LDA gives the (100) surface of YAgTe2 (P-421m) (3.5 Å film) (remark: doubtful: it includes the strain energy of another functional's geometry) a γ_surf of 0.8 J/m².
HSE03 predicts that the (112̄0) facet of ordered AlP₀.₆As₀.₄ (R3m, No. 160) (7.9 Å thin film) has an ionisation energy of 5.9 eV.
LDA gives carbon incorporated on the nitrogen sublattice in Mn₂Co₂N (Cmmm, No. 65) (1 in every 5 substituted) a DOS within ~0.4 eV of EF of 0.835 states/eV per atom, a spin polarisation of the electronic states near the Fermi level of 7.80 %, a total spin moment ms of the cell of 34.16 Bohr magnetons and a maximum atom-resolved spin moment of 2.539 Bohr magnetons.
PBE predicts that TiSn₃O₈ (C222, No. 21) has a heat of formation of -1.9 eV per atom.
revTPSS gives the (110) facet of chalcopyrite LiInTe₂ (13.8 Å thin film) an E_vac − E_CBM of 3.9 eV.
LDA gives ordered Sb₂S₁.₅Te₁.₅ (C2/m, No. 12) a lattice parameter a of 19.05 Å, a length of lattice vector b of 4.063 Å, a c of 7.025 Å, a mass density of 5.936 g/cm^3, an average nearest-neighbour interatomic distance of 2.780 Å and a β (conventional cell) of 96.15 °.
MACE-MPA-0 (machine-learned potential) predicts that neutral antisite selenium on the sulfur sublattice in ordered AlTe₀.₅Se₀.₂₅S₀.₂₅ (P3m1, No. 156) (supercell size: 32 atoms, reference: pure elements) (remark: doubtful: it includes the strain energy of another functional's geometry) has an E_form of 0.2 eV.
r2SCAN predicts that Pt₇PdGeSi₇ (Pm, No. 6) has a lattice parameter a of 5.628 Å, a length of lattice vector b of 7.223 Å and a c of 5.994 Å.
PBEsol predicts that Zr₂InC MAX phase (P6₃/mmc, No. 194) has a DOS within ~0.4 eV of EF of 0.339 states/eV per atom.
PBEsol gives a neutral Cd vacancy in Li4PdCdIn2 (R3m) (32-atom cell, from the pure elements) (remark: doubtful: it includes the strain energy of another functional's geometry) an E_form of 1.2 eV.
In the lab, CdS (P63mc) shows a band gap of 2.4 eV (295 K). HSE06@PBE gives wurtzite CdS a theoretical largest energy gap near the Fermi level of 2.200 eV and a theoretical HOMO-LUMO gap of 2.200 eV.
PBE0@PBE predicts that a two-dimensional (2D) nanosheet of GaS (R3m, No. 160) (1L nanosheet) has an E_vac − E_CBM of 3.2 eV.